First-principles data

| formula | space group | system | method | result |
|---|---|---|---|---|
| Zn2Te3O8 | C2/c | (001) surface | r2SCAN | γ_surf 0.37 J m-2 |
| CePt2Be2N | I4/mmm | - | PBEsol | G 60 GPa; modulus of elasticity in tension 162 GPa |